Computed values

r2SCAN+rVV10 predicts that the etch step *Al + *NH2 + HBr(g) → *Al-Br + NH3(g) (HBr turning NH2 into NH3; once the site has reacted with 1 HBr) on F/H-terminated AlN(10-10) (one F per surface Al, one H per surface N) (0.93 nm² surface cell) (remark: includes the relief of any strain from the step before; the reference surface relaxed to a lower form) has a Al-Br distance in the product between the atoms that were meant to bond of 3.78 Å.